formula & space group & case & functional & result \\
\hline
ZnNb4 & Fmmm & - & PBEsol & calculated band gap 0.00 eV \\
Zn2HgTe3 & Cm & Cm ordering & PBEsol & energy relative to the Cc ordering 7.391 meV/atom; hole effective mass m_h* harmonically averaged over directions 0.101 m_e \\
Zn2MnBa2As2O2 & I4/mmm & ferromagnetic (110) sheets with alternating magnetization & HSE06 & magnetic moment 0.00 Bohr magnetons per atom \\
Sr3Ga3Ge2NbO14 & P321 & - & r2SCAN & effective mass of electrons 0.70 m_e \\
BiAgSr2 & P4/mmm & P4/mmm ordered phase, 67% dissimilar pairs & r2SCAN & volume per atom 32.5 Å3/atom \\
Hg4PbS5 & I4/mmm & - & PET-OMat-S (machine-learned potential) & formation energy -0.06 eV/atom \\
Mo3W2Ta & I4/mmm & - & PBEsol & bulk modulus B_0 283 GPa \\
C2H4N2NiSe4 & P2_1/c & - & rVV10 & crystallographic density D_x 3.324 g/cm³; average nearest-neighbor distance ⟨d_NN⟩ 1.441 angstrom; length of lattice vector a 8.076 angstrom; cell length b 12.04 angstrom; lattice parameter c 11.53 angstrom; conventional unit-cell parameter β 129.8 deg \\
IrPd3Ge4 & C2/m & - & r2SCAN & crystallographic density D_x 10.12 g/cm³; average nearest-neighbor distance ⟨d_NN⟩ 2.525 angstrom; length of lattice vector a 12.61 angstrom; cell length b 3.804 angstrom; lattice parameter c 5.551 angstrom; conventional unit-cell parameter β 98.70 deg \\
BSe & Fmm2 & - & r²SCAN+rVV10 & calculated smallest direct gap 3.262 eV \\
In2Sr6O & Fm-3m & uniaxial [111] strain of -0.5% & PBEsol & DOS within ~0.2 eV of E_F 1.212 states/eV per atom; total energy per atom referenced to zero strain 0.126 meV/atom; uniaxial stress (+ tensile, − compressive) -0.260 GPa \\
C2H6Zn & P2_1/c & - & LDA & effective mass of electrons 1.18 m_e \\